Computed values

Formula; Case; Functional; Remark; Stacking energy relative to AbBcBbA BaAcAaB [meV per unit cell]; Perpendicular distance between facing atomic planes of neighbouring layers [Å]
bilayer of MoSiGeN4 (N-Ge-N-Mo-N-Si-N from the bottom) on MoSiGeN4 (N-Si-N-Mo-N-Ge-N from the bottom) midway between AbBcBbA BaAcAaB and AbBcBbA CbBaBbC stacking; stacking sequence read from the bottom up, capital letters denote anions; r2SCAN+rVV10; not checked against measurements; 33.89; 2.944